When Zr3B4 (space group Immm, #71) is calculated with r2SCAN meta-GGA, the mean atomic volume is 12.1 A^3/atom.